{"formula": "adsorbed Ir monomer on Ag(111) stretched biaxially by 3%", "xc": "r2SCAN+rVV10", "remark": "functionals disagree on its spin", "ΔEex (exchange with a surface atom) [eV]": -1.721}
{"formula": "single Mn adatom on the Au(100) surface", "xc": "r2SCAN+rVV10", "ΔEex (exchange with a surface atom) [eV]": -0.265}
{"formula": "single Co adatom on one layer of pseudomorphic Ru on Ta(110)", "xc": "PBEsol", "remark": "it's partly embedded in the top layer; functionals disagree on its spin; the clean slab's structure differs between functionals; the added element's arrangement is assumed", "ΔEex (exchange with a surface atom) [eV]": 0.396}
{"formula": "a single Co adatom on Mg(0001)", "xc": "r2SCAN+rVV10", "ΔEex (exchange with a surface atom) [eV]": -0.981}
{"formula": "single adatom of W on Mo(110) with one quarter of its top-layer sites taken by Mn", "xc": "PBEsol", "remark": "the added element's arrangement is assumed", "ΔEex (exchange with a surface atom) [eV]": -0.417}
{"formula": "a single Mo adatom on Al(111) with Si in a quarter of its top layer", "xc": "r2SCAN+rVV10", "remark": "the adatom is metastable, as it's lower once it enters or rearranges the surface; the added element's arrangement is assumed", "ΔEex (exchange with a surface atom) [eV]": -1.732}